DFT results

| crystal | symmetry | case | theory | remark | D(E) averaged from about 0.4 eV below to about 0.4 eV above EF [states/eV per atom] |
|---|---|---|---|---|---|
| titanium carbide | R3̄m | neutral carbon self-interstitial (Cᵢ), under +3% of biaxial strain in the (111) plane, 32-atom cell | r2SCAN | - | 0.179 |
| Nb₂Cr₂CN | P2₁/m | - | r2SCAN | - | 0.423 |
| Si4Ge3Sn | P3m1 | - | LDA | - | 0.090 |
| TaNb₃CN₃ | P4mm | - | PBEsol | - | 0.406 |
| rock-salt zirconium carbide | - | - | PBE | - | 0.165 |
| NbSiC₂ | P6₃mc | - | r2SCAN | - | 0.386 |
| TiPtSe2Te2 | Pm | S substituting for Se (next to 1 Pt and 2 Ti), 1 in 8 | r2SCAN+rVV10 | - | 0.260 |
| Si₂GeSn | P3m1 | antimony incorporated on the tin sublattice (Sb_Sn), 1 in 9 | rSCAN | - | 0.127 |
| TiTaSiGe | Pmm2 | aluminum incorporated on the germanium sublattice (Al_Ge), 25% Al | r2SCAN | - | 0.450 |
| MgCu2-type BaRh₂ | - | neutral barium-site vacancy (V_Ba), 24-atom cell | r2SCAN | doubtful: the average over energy may be far from the value at the Fermi level itself, and can even change the other way | 1.282 |
| selenium | Pbam | - | PBEsol+SOC | - | 0.499 |
| TaPt₃S₂Se₆ | Pm | - | PBE+rVV10L | - | 0.266 |
| RuO2 | P42/mnm | - | PBEsol | - | 0.640 |
| Hf₂MoWO₁₀ | Cm | - | LDA+U | doubtful: the average over energy may be far from the value at the Fermi level itself, and can even change the other way | 0.026 |
| WMoN₂ | P3m1 | indium incorporated on the molybdenum sublattice (In_Mo) (site 2 of 2), 25% In | PBEsol | - | 0.288 |
| Mo₂RuN₃ | Cc | - | PBEsol | - | 0.515 |